Computed values

DFT-PBEsol run on SnSi6Ge7 [R3, no. 146], biaxial ε_∥ = -0.8%, (0001) plane (remark: doubtful: the result may have an error that comes from the set-up or the analysis) finished: direction-averaged hole mass m_h (harmonic mean) = 0.138 mₑ
DFT-PBEsol run on SnGe3SSe3 [Pmm2, no. 25], +1.5% strain applied along the [001] axis finished: cell volume per atom = 22.5 A^3/atom